## HgCd4S5 (I-4m2)
r²SCAN results
density: 5.28 g/cc
energy relative to the most stable decomposition products: 10 meV atom⁻¹
E_coh per atom: 2.64 eV atom⁻¹
experiment: HgCd4S5 (phase not stated): density = 5.492 g/cm³ (orthorhombic, calculated from X-ray cell)

## La3Os (Pnma)
r²SCAN results
density: 8.03 g/cc
energy relative to the most stable decomposition products: 22 meV atom⁻¹
E_coh per atom: 5.14 eV atom⁻¹
electronic density of states at the Fermi level N(EF): 1.11 per eV per atom